DFT results

crystal  space group  case  theory  remark  result
Zr<sub>3</sub>CN  R-3, no. 148  -  DFT (LDA)  -  theoretical band gap 0.0 eV
Mg2Hg3Zn3S8  P3m1  -  PET-OMAD-S+D3(BJ) (machine-learned potential)  -  volume 22 Å³ per atom
Mo4Pt3Ag  Cmm2  -  DFT-r2SCAN  -  density of states within about 0.2 eV of the Fermi level 0.647 states/eV per atom
RbBaAgVSe4  I-4  -  PET-OMat-S (machine-learned potential)  without LO-TO splitting  top optical phonon 310 cm⁻¹
In<sub>2</sub>BiS  R-3m, no. 166  -  DFT-HSE06  doubtful: it relaxed to a cell whose proportions differ from the given one's by over 8%  elastic Debye temperature 141.1 K
LaTi2InC  P4/mmm  on the lattice of LaTi2AlC  DFT (LDA)  -  net moment 0.0 μB per atom
TaNb4  I4/m  -  PET-MAD-S 1.6 (machine-learned potential)  -  volume 18 Å³ per atom
Sr4SbAs3H4  Cm  -  DFT-PBEsol  -  energy of formation -0.7 eV per atom
Li<sub>2</sub>Be<sub>2</sub>PBi  P4mm, no. 99  -  PET-OMAD-S (machine-learned potential)  -  bulk modulus 49 GPa
Nb<sub>3</sub>V<sub>3</sub>C<sub>5</sub>N  P4/mmm, no. 123  -  DFT-PBEsol  -  volume 10 Å³ per atom
Lu<sub>3</sub>Se<sub>2</sub>SF<sub>3</sub>  R32, no. 155  -  r²SCAN+SOC  -  theoretical smallest direct gap 2.071 eV
TiNiCuAl  F-43m  -  AM05  -  energy of formation -0.5 eV per atom
SrCdBiF  P4/nmm  -  DFT-HSE06  -  theoretical band gap 0.9 eV
PtPdNi4  F-43m  on the lattice of MnPdNi4  PBEsol+SOC  -  net moment 0.5 μB per atom
CaRhNiSi<sub>2</sub>  I-4m2, no. 119  -  DFT-PBEsol  -  density of states within about 0.2 eV of the Fermi level 0.560 states/eV per atom
ordered Ga<sub>0.6</sub>Al<sub>0.4</sub>P<sub>0.4</sub>Sb<sub>0.6</sub>  R3m, no. 160  (0001) plane strained biaxially by +1%, remaining dimensions unchanged  PET-OMAD-S (machine-learned potential)  without LO-TO splitting  top optical phonon 359 cm⁻¹
B2 CoSi  -  under uniaxial strain of -0.5% in the [001] direction  DFT-PBEsol  -  volume 10 Å³ per atom
Tl<sub>2</sub>PdCl<sub>3</sub>Br  Amm2, no. 38  -  TASK  -  mean electron mass 1.29 electron masses
LaAuS<sub>2</sub>  Pmma, no. 51  -  MACE-MPA-0 (machine-learned potential)  -  shear modulus (Hill average) 24.57 GPa; Young's modulus (Hill average) 63.19 GPa; Poisson's ratio (Hill average) 0.286; longitudinal speed of sound in a polycrystal 3.522 km/s; transverse speed of sound in a polycrystal 1.929 km/s; elastic Debye temperature 218.6 K
VWCN  Pmn2<sub>1</sub>, no. 31  -  DFT-PBEsol  doubtful  electron-phonon coupling constant λ 0.097; electrons' mean free path at 300 K 24.57 nm
TiTaNb<sub>2</sub>W<sub>4</sub>  C2/m, no. 12  -  DFT-r2SCAN  -  resistivity at 300 K 17 μΩ cm
CdZnGe2Sb4  I-4  -  HISS  -  theoretical band gap 0.6 eV
cubic GaAs  -  under uniaxial strain of +2.4% in the [111] direction  Tersoff (force field)  -  energy relative to the unstrained cell 4.012 meV/atom; uniaxial stress, positive in tension 2.389 GPa
K2CuAuO4  Amm2  -  DFT-HSE06  -  theoretical band gap 2.3 eV
Cs2K2Mg4SbP3  I4mm  -  DFT-HSE06  -  density 3.067 g/cm³; mean distance to the nearest neighbour 2.952 Å; lattice constant a 6.491 Å; lattice constant c 16.86 Å; mean distance from the P site to its 4 nearest neighbours 2.655 Å
orthorhombic MoB  -  (100) biaxial strain, ε = +1.2%  DFT-HSE06  without LO-TO splitting  top optical phonon 665 cm⁻¹
Rb<sub>2</sub>LiIrI<sub>6</sub>  P-3m1, no. 164  at a pressure of 1 GPa  DFT-r2SCAN  -  theoretical band gap 1.6 eV
MgLaAg2  R-3m  -  DFT (LDA)  -  energy of formation -0.3 eV per atom
AuNiO<sub>2</sub>  R-3m, no. 166  -  SevenNet-l3i5 (machine-learned potential)  -  highest zone-centre vibration of the computed cell 520.6 cm⁻¹
Ba<sub>2</sub>AlSi  Amm2, no. 38  -  DFT-HSE06  -  theoretical band gap 0.0 eV
CaAuSb  P6<sub>3</sub>mc, no. 186  under uniaxial strain of +1.2% in the [1-100] direction  PET-OMat-S (machine-learned potential)  without LO-TO splitting  top optical phonon 192 cm⁻¹
ordered CrSn<sub>0.5</sub>Ge<sub>1.5</sub>  Amm2, no. 38  -  PET-OMat-S (machine-learned potential)  -  bulk modulus 140 GPa